Calculated properties

With PET-MAD-S 1.6+D3(BJ) (machine-learned potential), we obtain for trigonal AlGaGe2S6 (P312) a shear modulus (Hill average) of 21.12 GPa, a Young's modulus (Hill average) of 54.06 GPa, a highest zone-centre vibration of the computed cell of 404.8 cm⁻¹, an energy of mixing from AlGeS3 and GaGeS3 in the P-31m structure of 0.422 meV/atom and a Poisson's ratio (Hill average) of 0.280.

With SevenNet-0 (machine-learned potential), we obtain for rhombohedral Ga6LaY2 (R-3m) a shear modulus (Hill average) of 19.59 GPa, a Young's modulus (Hill average) of 53.90 GPa, a highest zone-centre vibration of the computed cell of 251.6 cm⁻¹, an energy of mixing from LaGa2 and YGa2 in the P6/mmm structure of 6.013 meV/atom, a Poisson's ratio (Hill average) of 0.376 and a longitudinal speed of sound in a polycrystal of 4.009 km/s.